Computed values

PBEsol on rescaled r²SCAN geometries run on Cu in Fm-3m, No. 225, free-standing [110] nanowire (d = 0.76 nm), 10 atoms per unit cell, T = 300 K, transport along the wire axis (remark: not checked against measurements) finished: G_ball = 8.00 G₀, ballistic conductance per unit cross-sectional area = 1.38 ×10¹⁵ S/m², ballistic conductance per area normalized to the bulk value = 1.17, CRTA conductivity divided by the bulk value at identical τ = 1.11
HSE06 (relaxed in HSE06) run on interstitial O in amorphous In-Zn oxide (In:Zn = 1:2), at a site where it rests at charge 0 as a peroxide ion, with O bonded to Zn at 1.97 Å, In at 2.09 Å, and O bonded to Zn at 2.06 Å, Zn at 2.12 Å, Zn at 2.18 Å (remark: a learned potential made the glass; not checked against measurements, and a related check on crystals missed; one site in one model) finished: (0/2-) CTL above the VBM = 1.65 eV
r²SCAN+rVV10 run on a free-standing (001) film of 6 cation layers cut from monoclinic (P21/c) Hf0.5Zr0.5O2, Hf and Zr in alternate planes, with 1 × (O replaced by 2 Cl) on each face per 27 Å² cell (remark: not checked against measurements) finished: average Bader charge per cation in cation layer 1 from the higher-E_vac surface = 2.58 e, average Bader charge per cation in cation layer 2 from the higher-E_vac surface = 2.66 e, average Bader charge per cation in cation layer 3 from the higher-E_vac surface = 2.66 e, average Bader charge per cation in cation layer 4 from the higher-E_vac surface = 2.66 e, average Bader charge per cation in cation layer 5 from the higher-E_vac surface = 2.66 e, average Bader charge per cation in cation layer 6 from the higher-E_vac surface = 2.58 e
r²SCAN+rVV10 run on bis(N,N'-diisopropylacetamidinato)nickel adsorbed on α-cristobalite SiO2(101) with 4.9 single silanols per nm², 0.61 intact molecules per nm² finished: adsorbate charge state from Bader charge analysis (net charge, electron gain negative) = 0.13 e, change in vacuum level on adsorption = -0.88 eV, adsorbate magnetic moment, Hirshfeld spin analysis, magnitude = 0.00 Bohr magnetons
PBE0-D3(BJ)//ωB97X-D3(BJ) run on gas-phase ligand-exchange reaction MoO2Cl2 + Zn(C2H5)2 → MoO2(C2H5)Cl + Zn(C2H5)Cl (remark: not checked against measurements) finished: Δ_rH(298 K) = -54.7 kJ mol⁻¹
r²SCAN+rVV10 run on EtCOOH adsorbed on bare Cu2O(111), coverage 0.81 per nm², intact finished: adsorption energy E_ads (negative = exothermic) = -1.65 eV
harmonic transition-state theory on r²SCAN+rVV10//rev-vdW-DF2 run on reaction Ru(chd)(CO)3* → Ru(cyclo[CH2CHCHCHCHCH])(CO)3* + H* on Al-terminated RuAl(100), chd: 1,3-cyclohexadiene (remark: the same calculation in rev-vdW-DF2 missed its lab check on barriers; an adsorbed state has a lower form, perhaps behind a barrier; the barrier may be too low, as DFT didn't follow the whole path) finished: log10 k_f(200 °C) in s⁻¹ = 8.1, log10 k_f(300 °C) in s⁻¹ = 9.2, log10 k_f(400 °C) in s⁻¹ = 10.0
r2SCAN meta-GGA run on B at the (21-31) twin boundary in hcp Ru, most stable site, one solute atom per 0.93 nm² finished: closest B-Ru separation at the solute atom = 2.12 angstrom, Bader charge of the B solute = -0.16 e, V_Voronoi of the B solute = 10.3 Å³
HSE06 on r²SCAN+rVV10 geometries run on Y,Si-codoped polar orthorhombic (Pca2_1) HfO2 with Y on 6.25% and Si on 3.12% of the cation sites and compensating vacancies on 1.56% of the O sites, mechanically free, single SQS configuration Hf29Y2SiO63, uniform polarization flip, spacer layers turn polar and polar layers turn into spacers (remark: not checked against measurements; includes an atom's hop to another site; may be too low, as this method's own top may lie elsewhere; another path to the same state is lower) finished: ferroelectric switching barrier = 51.8 meV per formula unit
PBEsol (partly with r²SCAN force constants) + T-matrix and Boltzmann transport run on rutile GeO2 in P42/mnm, N on O's site, charge -1, no free-carrier scattering, 1e20 defects/cm³ (remark: the same calculation in r2SCAN missed its lab check on dopants that give free carriers; the defect's scattering is probably a little low) finished: mode-averaged phonon-defect scattering rate at ν = 1.5 THz = 0.036 ns⁻¹, mode-averaged phonon-defect scattering rate at ν = 2 THz = 0.11 ns⁻¹, mode-averaged phonon-defect scattering rate at ν = 3 THz = 0.80 ns⁻¹, mode-averaged phonon-defect scattering rate at ν = 4 THz = 4.7 ns⁻¹, mode-averaged phonon-defect scattering rate at ν = 6 THz = 26 ns⁻¹, mode-averaged phonon-defect scattering rate at ν = 8 THz = 20 ns⁻¹
DD-RSH-CAM run on MgO in Fm-3m, No. 225, Ca at the Mg position (Ca_Mg) (remark: this charge state isn't settled) finished: nearest-neighbour Ca–O distance, charge state +1 = 2.21 angstrom, displacement of Ca from the lattice site in charge state +1 = 0.02 angstrom, nearest-neighbour Ca–O distance, charge state 0 = 2.21 angstrom, displacement of Ca from the lattice site in charge state 0 = 0.00 angstrom
HSE06-D3(BJ)//r²SCAN+rVV10 run on amorphous HfO2 with 6.7 OH per nm², reaction O-H* + HfCp2Cl2 → O-Hf(C5H5)Cl2* + CpH (HfCp2Cl2 = dichlorobis(cyclopentadienyl)hafnium) at a full inhibitor layer of (dimethylamino)trimethylsilane (bound by SiMe3(NMe2) + H* → SiC3H9* + C2H7N; 2.5 per nm²), 1.19 nm² cell (remark: not checked against measurements; from a constrained structure, not a true saddle; one patch of a glass that a learned potential made) finished: apparent barrier (transition state vs. separated reactants) = 2.01 eV, activation barrier from the adsorbed state = 2.96 eV, change in transition-state energy due to the inhibitor (inhibited − uninhibited, most favorable site on each) = 2.84 eV
harmonic transition-state theory on r²SCAN+rVV10//rev-vdW-DF2 run on surface reaction cyclo[CH(O)CHCHCHCH](ads) → cyclo[CCHCH(O)CHCH](ads) + H(ads) on Mo(321) (remark: the same calculation in rev-vdW-DF2 missed its lab check on barriers) finished: log10 k_f(200 °C) in s⁻¹ = 5.5, log10 k_f(300 °C) in s⁻¹ = 6.8, log10 k_f(400 °C) in s⁻¹ = 7.8, log10 of the reverse rate constant in s⁻¹ at 300 °C, per site at unit coverages = 3.8
ωB97M-V//ωB97X-D3(BJ) run on gas-phase silylation Rh(EtCp)(chd) + SiH4 → Rh(SiH3)(chd) + EtCpH, EtCpH: 1-ethylcyclopentadiene, chd: 1,3-cyclohexadiene finished: κ_Eck at 100 °C for the highest-lying TS = 1, κ_Eck at 200 °C for the highest-lying TS = 1, κ_Eck at 300 °C for the highest-lying TS = 1, κ_Eck at 400 °C for the highest-lying TS = 1
ωB97M-V/SMD//B3LYP-D4 run on first transition state in the aqueous cleavage of the Zn-O bond of Zn(OH)(H2O)2-OGa(OH)2(H2O) (a cluster model of an oxide of In, Ga, Zn or Sn, such as IGZO or ITO) by H3PO4, 3 further explicit waters, etchant at 1 mol/L, a path on which the metal first binds the new group; at this point: Zn-O forms finished: Wiberg bond order (WBO) of the zinc–oxygen bond to the leaving group = 0.16, partial charge on the central Zn from IAO population analysis = 1.57 e, leaving O atom charge (IAO) = -0.98 e
DFT (PBEsol) run on anatase (TiO2), defect pair of W at the Ti position and a Ti vacancy (W_Ti–V_Ti), most stable configuration on the diffusion path (remark: not checked against measurements) finished: relaxation volume ΔV_rel of the -2 charge state, Fermi energy at the valence band edge = 1.7 Å³, relaxation volume ΔV_rel of the -2 charge state, Fermi energy at the conduction band edge = 4.1 Å³